DFT results

A (001)-oriented surface of NaCl-type gadolinium mononitride (14.8 Å thin film) was studied in PBEsol, where its workfunction equals 2.85 eV.